Simulation summary

Formula, Space group, Case, Method, Remark, Average volume per atom [Å3/atom]
InSe, C2/m, +0.75% biaxial strain in the (100) plane, rVV10, doubtful: it relaxed to a cell whose proportions differ from the given one's by over 8%, 28.3
PtNi5, P-6m2, -1.5% biaxial strain in the (0001) plane, HSEsol, doubtful, 11.8